DFT (r2SCAN) gives KSc2F7 (space group #65) a calculated band gap of 6.55 eV.

DFT (r2SCAN) gives Ra2SrI6 (space group #71) a crystal density of 4.95 g/cm^3, an E_hull (compound itself excluded from the hull) of 31 meV atom⁻¹ and a cohesive energy per atom of 3.36 eV/atom.

r2SCAN+rVV10, from the optical spectrum predicts that Lu2SnC MAX phase has a free-carrier plasma energy of 4.71 eV.

hybrid DFT (HSE06) gives InPaO4 (space group #166) a calculated minimum vertical gap between the valence and conduction bands of 4.64 eV and a bandgap calculated with spin–orbit coupling (SOC) of 4.37 eV.